## Lu3InSe6 (Pm)
r2SCAN+rVV10 results
calculated energy gap: 1.22 eV

## SrCoGe2O6 (R3)
r2SCAN+U results
largest local moment: 2.57 μ_B
magnetisation μ0M: 0.00 T
magnetic energy difference ΔE = E_other − EFM (lowest-energy other order): -2.4 meV per magnetic atom